Simulation summary

crystal & case & theory & remark & result \\
\hline
amorphous HfO2 with 6.7 OH per nm² & reaction [C6H6N]* + Hf(NO3)4 → NO3* + [C6H6N]Hf(NO3)3 at a full inhibitor layer of aniline (bound by aniline + OH* → C6H6N* + H2O; 4.2 per nm²), 1.19 nm² cell, gas at 10 Pa & transition-state theory on HSE06-D3(BJ)//r2SCAN+rVV10 & not checked against measurements; one patch of a glass that a learned potential made; with estimated vibrations & Arrhenius activation energy for desorption of the gaseous product at 250 °C 1.63 eV; decadic logarithm of the rate constant for release of the gaseous product from the surface in s⁻¹ at 250 °C 5.6 \\
(101) face of α-cristobalite (SiO$_{2}$) bearing 4.9 single silanol groups per square nanometer & reaction O-H* + RuCp2 → O-Ru(C5H5)* + CpH (RuCp2 = bis(cyclopentadienyl)ruthenium), 1.63 nm² periodic slab model & rev-vdW-DF2//r2SCAN+rVV10 & not checked against measurements & reaction energy with the products still adsorbed, referenced to the separated reactants 0.40 eV; overall energy change of reaction from isolated reactants to isolated products 2.16 eV; product desorption energy 1.76 eV \\
TiN(111), with a full layer of O in the places of the next N, and H on one O in three & tricarbonyl(trimethylenemethane)ruthenium adsorbed on a full inhibitor layer of 3-hexyne (bound by hexyne + H* → C6H11*; 3.1 per nm²), less one molecule per cell,, 1.62 nm² cell & r2SCAN+rVV10 & - & minimum O(molecule)–H(surface) distance 2.45 Å; vertical position of the precursor's Ru atom relative to the topmost non-hydrogen atom of the unperturbed layer, positive above 1.9 Å; sum of the Bader net atomic charges over the adsorbed molecule -0.01 e \\
W(110) (clean surface) & tetrakis(dimethylamido)hafnium adsorbed on a full inhibitor layer of diethyl disulfide (bound by Et2S2 → 2 C2H5S*; 2.7 per nm²), A = 1.48 nm², P = 10 Pa & transition-state theory on r2SCAN+rVV10 & not checked against measurements; with estimated vibrations & log10(θ) at adsorption-desorption equilibrium for the intact molecule, 250 °C, reactions ignored -9.1 \\
bare Ru(0001) & reaction HfCp2Me2 → Hf(C5H5)Me2* + C5H5* (HfCp2Me2 = bis(cyclopentadienyl)dimethylhafnium) at a full inhibitor layer of acetic acid (bound by AcOH → C2H3O2* + ½ H2; 7.6 per nm²), 1.57 nm² cell & optB88-vdW//r2SCAN+rVV10 & not checked against measurements; a structure isn't fully relaxed; a surface atom is drawn up, over an unknown barrier; the inhibitors move aside, over an unknown barrier; the top may be a constrained point on the way into the layer & ΔE‡ relative to the separated reactants 6.06 eV \\